Simulation summary

Formula; System; Method; A_iso(¹³C) [MHz]; Dipolar part of the ¹³C hyperfine interaction, (A∥ − A_iso)/2 [MHz]; N↑ − N↓ in the atom's Voronoi cell [electrons]
3C-silicon carbide; Mg_{Si}, 3C polytype, charge +1, spin 3/2, about Td symmetry, nucleus: C with 4 Si at 1.88 to 1.89 Å, 5.97 Å from the atom with the most spin, mean of 12 alike; DD-PBE0 on HSE06 geometries; 0.46; 0.45; 0.011